Computed values

At the r2SCAN level, cleavage through a sheet of interstitial Cu in the (111) plane of cubic Si (Fd-3m) (copper sheet concentration 1.95/nm², equivalent to 1 in every 4 primitive planar cells, neutral supercell, split at an interlayer distance of 2.36 Å) (remark: not checked against measurements; may depend on the slab's thickness; less certain, as the guest may lift the face's reconstruction) shows a change in relaxed cleavage energy per copper atom (energy of segregation from the crystal to the cleaved surface, negative means embrittlement) of -1.48 eV and a relative change in relaxed W$_{sep}$ vs. the pure crystal of -15.3 %.
At the r2SCAN level, cleavage through a sheet of interstitial Cu in the (10-10) plane of hexagonal GaN (P6$_3$mc) (wurtzite-type, 1 Cu per 4 planar primitive cells (1.51 at./nm²), electrically neutral cell, fracture through the 1.84 Å gap between atomic planes, Ga and N in the outermost layer of each face) (remark: not checked against measurements) shows a change in relaxed cleavage energy per copper atom (energy of segregation from the crystal to the cleaved surface, negative means embrittlement) of -4.25 eV, a relative change in relaxed W$_{sep}$ vs. the pure crystal of -27.7 % and an ideal work of separation to form two relaxed surfaces of 2.68 J/m².